First-principles data

Q: What does MACE-MPA-0 (machine-learned potential) give for NbWGe4 (No. 12)?
A: The G_Hill is 107.8 GPa, the Hill-averaged Young's modulus is 263.6 GPa, the isotropic Poisson ratio (VRH) is 0.223, the longitudinal sound velocity vl (polycrystalline) is 5.549 km/s, the S-wave velocity of the polycrystalline material is 3.314 km/s and the Debye temperature from elastic wave velocities is 433.4 K.

Q: What does MACE-MPA-0 (machine-learned potential) give for Mg8Zn2S8TeSe (No. 8)?
A: The G_Hill is 18.49 GPa, the Hill-averaged Young's modulus is 49.71 GPa, the highest Gamma-point phonon wavenumber of the calculated cell is 381.1 cm⁻¹, the ΔE_mix vs. R3m Mg4ZnS4Se and R3m Mg4ZnS4Te is 2.641 meV/atom, the isotropic Poisson ratio (VRH) is 0.344 and the longitudinal sound velocity vl (polycrystalline) is 5.334 km/s.

Task: estimate the Stillinger-Weber (force field) result for Cd2Zn2TeS3 (No. 8).
Answer: G_Hill 32.73 GPa, Hill-averaged Young's modulus 84.75 GPa, highest Gamma-point phonon wavenumber of the calculated cell 422.6 cm⁻¹, ΔE_mix vs. P3m1 CdZnTe2 and P3m1 CdZnS2 42.34 meV/atom, isotropic Poisson ratio (VRH) 0.294 and longitudinal sound velocity vl (polycrystalline) 4.768 km/s

Q: What does PET-OMat-S (machine-learned potential) give for SrSnS2 (No. 11)?
A: The G_Hill is 21.94 GPa, the Hill-averaged Young's modulus is 55.82 GPa, the isotropic Poisson ratio (VRH) is 0.272, the longitudinal sound velocity vl (polycrystalline) is 4.105 km/s, the S-wave velocity of the polycrystalline material is 2.297 km/s and the Debye temperature from elastic wave velocities is 253.8 K.